We ran Stillinger-Weber (force field) on ZnHg2S2Se [P1] and found that its bulk modulus is 69 GPa.

We ran HSE06@PBE on a two-dimensional crystal of monoclinic tungsten molybdenum sulfide (WMo₂S₆) [Cm, monoclinic] (1L) and found that its ionization potential is 6.02 eV.